Compound	Symmetry	System	Method	Remark	IP [eV]
Ga2SiSe	I-42d	(110) surface, ending in Ga over SiSe, from the bulk band edges	r2SCAN meta-GGA	-	5.2
GeSi3O8	P3221	(10-10) surface, ending in half a plane of Si over 2 O, from the bulk band edges	r2SCAN meta-GGA	-	8.3
Na3Y(CO3)3	Ama2	(010) surface, ending in O over O and NaCO, from the bulk band edges	r2SCAN meta-GGA	-	6.4
half-Heusler TaRhSn(110) slab	-	TaRhSn-terminated, with TaRhSn beneath, from the bulk band edges	r2SCAN meta-GGA	-	5.0
Nd$_2$NCl$_3$(100) slab	Pbcn, no. 60	Cl-terminated, with Nd beneath, from the bulk band edges	r2SCAN meta-GGA	4f levels left out	6.9
ZnInF$_3$(041) slab	Cmcm, no. 63	F-terminated, with In, Zn, F and F beneath, from the bulk band edges	r2SCAN+rVV10	-	5.2
CdGa4Sb4Se	R3m	(11-20) surface, ending in CdGa4Sb4Se over CdGa4Sb4Se, from the bulk band edges	HSE06 hybrid DFT	-	4.8
Ba$_3$GeO$_5$(100) slab	I4/mcm, no. 140	Ba-terminated, with 2 O beneath, from the bulk band edges	HSE06 hybrid DFT	-	4.1